crystal; system; method; remark; Bader charge of Hf (ground state) [e]; Bader charge of Hf (with the core hole, counting its charge) [e]
amorphous HfO₂ surface with F at an areal density of 6.7 atoms/nm²; "surface Hf atom (bonded to 7 O, and to F of the adsorbate; 3.8 Å below the adsorbate-free surface's top heavy atom) beside intact adsorbed BF3, adsorbed at a surface density of 0.84 × 10¹⁴ per cm²"; r2SCAN on r2SCAN+rVV10 geometries; "one small patch, and a learned potential made the glass; the surface is metastable, as it has a lower form"; 2.67; 2.80